Simulation summary

According to r2SCAN, IrRhSi$_2$ [P2$_1$/m, monoclinic] ((010) biaxial strain, ε = -1%) has an energy relative to the unstrained cell of 2.621 meV/atom and a mean in-plane stress, positive in tension of -3.196 GPa.
At the MACE-MPA-0 (machine-learned potential) level, BaIrGeO$_6$ [P312, trigonal] ((0001) biaxial strain, ε = +1%) shows an energy relative to the unstrained cell of 1.735 meV/atom and a mean in-plane stress, positive in tension of 1.814 GPa.
According to PET-OMAD-S+D3(BJ) (machine-learned potential), Mg$_4$WTe$_3$O$_{16}$ [C2, monoclinic] (under biaxial strain of -3% in the (001) plane, other dimensions fixed) has an energy relative to the unstrained cell of 21.46 meV/atom and a mean in-plane stress, positive in tension of -11.20 GPa.
At the r2SCAN level, TiTaIrNi$_5$ [Pmm2, orthorhombic] ((010) biaxial strain, ε = -0.5%) shows an energy relative to the unstrained cell of 0.756 meV/atom and a mean in-plane stress, positive in tension of -1.976 GPa.